Cs2KUS4 [P2/m] by r2SCAN+rVV10 -> maximum local spin magnetic moment μ_spin within a sphere 1.18 μB